Calculated properties

WC run on F6HgLiRb (P312, #149) (remark: doubtful: a missing or small moment may come from starting with too little spin, or none) finished: density of states within about 0.2 eV of the Fermi level = 1.129 states/eV per atom
rVV10 run on AuCa2P2Pd (P-6m2, #187) finished: density of states within about 0.2 eV of the Fermi level = 0.280 states/eV per atom